First-principles data

compound  system  method  remark  result
perovskite (BaZrO3)_8 cell with 1 H inserted interstitially and Al occupying 1 of the Zr positions  lowest arrangement found, stress-free, space group Pm  r²SCAN+rVV10  not checked against measurements; its symmetry isn't settled  Zr effective coordination number 5.9; max. Zr displacement from ideal site 0.13 angstrom; average Al bond length 1.982 angstrom; shortest Al–X bond (X = any bonded atom) 1.874 angstrom; Al effective coordination number 5.7; max. Al displacement from ideal site 0.18 angstrom
polar orthorhombic (Pca21) ZrO2  clamped to the polar phase's (101) plane at +1% biaxial strain, in its own lowest orientation  r²SCAN+rVV10  -  effective coordination number of zirconium 6.7; average bond length of Zr 2.152 angstrom; effective coordination number of oxygen 3.4; average bond length of O 2.151 angstrom